Simulation summary

YSn (Cmcm) (compare: elements) was studied in LDA, where its V0 (LDA) equals 25.81 Å³ per atom and its formation energy in the local density approximation equals -0.865 eV atom⁻¹.

Within r2SCAN+U, Mn2GeO6 (Cmmm) is found to have a total magnetic moment per atom of 0.00 Bohr magnetons per atom.

Within PBE, SrSn2P2 (R-3m) is found to have a cell volume per atom of 26.8 Å³ per atom.

Within r2SCAN+rVV10, CsCrTe2 (R-3m) is found to have a shear modulus G of 22 GPa and a modulus of elasticity of 55 GPa.

Within HSE06, rubidium silanide (RbSiH3) (P2_1/m) is found to have a theoretical E_gap of 2.73 eV.

Within r²SCAN, NaFeIO6 (P312) is found to have a cell volume per atom of 12.3 Å³ per atom.

K2MgCrF6 (Cmmm) was studied in r2SCAN+U, where its theoretical minimum direct band gap equals 2.17 eV.

BaAlSi (P-6m2) was studied in r²SCAN, where its shear modulus G equals 41 GPa and its modulus of elasticity equals 97 GPa.

Within r²SCAN, ScCr2Al4 (I4/mmm) is found to have a bulk modulus of 90 GPa.

Within r²SCAN, YMnGa (P4/nmm) is found to have a largest atom-resolved magnetic moment of 3.85 Bohr magnetons, a magnetization of 0.00 T, an absolute DOS spin polarization at EF of 0.0 % and an energy of the lowest non-ferromagnetic order relative to the ferromagnetic state of -210 meV per magnetic atom.

Within r²SCAN, full-Heusler Ru2CrSi is found to have a bulk modulus of 271 GPa.

Within r2SCAN+rVV10, AgIn3SnP4 (R3m) is found to have a formation energy from the elements of -0.16 eV atom⁻¹.

Ge3HS5Cl (P1) was studied in r2SCAN+D4, where its cell volume per atom equals 25.7 Å³ per atom.

OsOCl3 (P4_2/mnm) was studied in r2SCAN+rVV10, where its cell volume per atom equals 20.6 Å³ per atom.

Na2FeCuAs2 (P-4m2) was studied in r²SCAN, where its bulk modulus equals 48 GPa.

Nd3Mg13 (R3m) was studied in PBE, where its cell volume per atom equals 25.9 Å³ per atom.

Na3AgC4 (C2/m) was studied in r²SCAN, where its cell volume per atom equals 18.1 Å³ per atom.

Within r²SCAN, SrCaCd (P4/mbm) is found to have a formation energy from the elements of -0.23 eV atom⁻¹.

Within r²SCAN, Mn2ZrN4 (Fd-3m) is found to have a total magnetic moment per atom of 0.86 Bohr magnetons per atom.

Within PBE, half-Heusler LiMgAs is found to have a mass per unit volume of 2.95 g/cm³, an E_compound − E_competing phases of -80 meV per atom and an E_coh of 2.78 eV atom⁻¹.

HgAl2CrCl8 (P-4) was studied in r2SCAN+U, where its total magnetic moment per atom equals 0.00 Bohr magnetons per atom.

Within r2SCAN+rVV10, sodium lanthanum sulfide (NaLaS2) (R3m) is found to have a formation energy from the elements of -2.06 eV atom⁻¹.

cubic perovskite cesium strontium chloride was studied in r²SCAN, where its formation energy from the elements equals -2.62 eV atom⁻¹.

Sr3BiI3 (Pm-3m) was studied in r²SCAN, where its formation energy from the elements equals -1.71 eV atom⁻¹.

europium oxychloride (EuOCl) (P4/nmm) was studied in r2SCAN+rVV10, where its mass per unit volume equals 4.30 g/cm³, its E_compound − E_competing phases equals 474 meV per atom, its E_coh equals 4.71 eV atom⁻¹ and its total DOS at the Fermi energy equals 0.82 per eV per atom.

lanthanum tungsten nitride (LaWN3) (C2/c) was studied in r²SCAN, where its cell volume per atom equals 16.6 Å³ per atom.

Sc3PS3 (Pmmm) was studied in r2SCAN+rVV10, where its mass per unit volume equals 3.07 g/cm³, its E_compound − E_competing phases equals 42 meV per atom, its E_coh equals 5.66 eV atom⁻¹ and its total DOS at the Fermi energy equals 0.01 per eV per atom.

Within r2SCAN+rVV10, RbNi(SeH)Se (P2_1/m) is found to have a cell volume per atom of 24.0 Å³ per atom.

Within r2SCAN+U, VBrCl2 (C2/c) is found to have a formation energy from the elements of -1.34 eV atom⁻¹.

Within r2SCAN+rVV10, Li2MgRuSi (R3m) is found to have a formation energy from the elements of -0.26 eV atom⁻¹.

Fe2Mo2O9 (I4/m) was studied in r2SCAN+U, where its total magnetic moment per atom equals 0.00 Bohr magnetons per atom.

Hf5Sn2Te2Se10 (Pm) was studied in HSE06, where its theoretical minimum direct band gap equals 1.10 eV.